First-principles data

Compound, Symmetry, Method, Conduction-band density-of-states effective mass [m₀], Effective conduction band density of states (300 K) [per cm³], Separation between the lowest conduction band and the next one of the same spin [eV], Hole mass [m₀], Hole DOS effective mass [m₀], Valence band effective density of states Nv at 300 K [per cm³]
RhCs2OCl5, "Cmcm, orthorhombic", r2SCAN+rVV10, 19, 2.2e+21, 0.00, 28, 16, 1.6e+21